compound	case	theory	remark	result
layered hexagonal GaN co-doped with 8.33 cat% Mg and 8.33 cat% Ti, held flat	in-plane lattice fixed to that of wurtzite (0001) at 0% biaxial strain, one Ga₄₀Mg₄Ti₄N₄₈ special quasirandom structure	DFT-r2SCAN	the same calculation in HSE06 missed its lab check	calculated band gap (counting any defect levels) 1.96 eV
Ba-substituted perovskite SrTiO₃ (4 Ba on Sr sites per 8 formula units)	one quasi-random cell, (111) film clamped to the lattice of SrRuO3, space group Cc	r2SCAN+rVV10	not checked against measurements; for one orientation of the dopants	calculated band gap 2.44 eV
La/V co-doped tetragonal HfO₂ (P42/nmc) with 6.25% La and 6.25% V on the cation sites	zero stress, one Hf₂₈La₂V₂O₆₄ special quasirandom structure (SQS)	DFT-PBEsol	not checked against measurements; the tetragonal cell is distorted, and is tetragonal only on average	calculated band gap (counting any defect levels) 2.31 eV
heterobilayer of PtSSe over GaS, AbbA CbA stacked, with the PtSSe layer's Se, Pt and S planes in that order going up	bottom-up stacking notation, uppercase anions, strained into a commensurate 1×1 cell	r2SCAN+rVV10	not checked against measurements	calculated band gap 1.79 eV
polar orthorhombic (Pca21) ZrO2 with Sn on 6.25% of the cation sites	(001) film at -2% biaxial strain, one quasi-random Zr30Sn2O64 cell	HSE06 on r2SCAN+rVV10 geometries	not checked against measurements	calculated band gap (counting any defect levels) 5.41 eV
perovskite SrTiO₃ with 1 In and 1 Nb both substituting for Ti per 8 formula units	lowest-energy configuration found, zero stress, space group P1	DD-PBE0 on r2SCAN+rVV10 geometries	not checked against measurements	calculated band gap 3.52 eV
Y,Gd-codoped m-ZrO₂ (P21/c), 3.12% Y and 3.12% Gd per cation site, compensating V_O on 1.56% of O sites	zero stress, one Zr₃₀YGdO₆₃ special quasirandom structure (SQS)	r2SCAN+rVV10	not checked against measurements; 4f levels left out	calculated band gap (counting any defect levels) 4.05 eV
perovskite CaTiO3 with 1 Bi for Ca and 1 Sc for Ti in 8 formula units	one quasi-random cell, stress-free, space group P1	HSE06 on r2SCAN+rVV10 geometries	not checked against measurements	calculated band gap 3.46 eV